Calculated properties

crystal	space group	system	functional	remark	¹⁷O A-tensor eigenvalue of smallest magnitude [MHz]	¹⁷O HFC principal value Aii (second largest in magnitude) [MHz]	oxygen-17 hyperfine interaction tensor eigenvalue farthest from zero [MHz]	core-polarisation term of the isotropic ¹⁷O HFCC [MHz]
low quartz (SiO2)	-	silicon–oxygen divacancy (V_Si–V_O), charge +1, spin 1/2, about C1 symmetry, nucleus: O with 1 O at 1.32 Å and 1 Si at 1.90 Å, part of the defect and with the most spin	hybrid DFT (HSE06)	this charge is never the stable one	32.5	37.2	-232	74.0
monoclinic HfO2	P21/c	Mn on Hf's site, charge -2, spin 5/2, about C1 symmetry, nucleus: O with 2 Hf at 1.98 to 1.99 Å and 1 Mn at 2.24 Å, 2.24 Å from the atom with the most spin	hybrid DFT (HSE06)	-	-5.21	-5.50	-9.44	0.76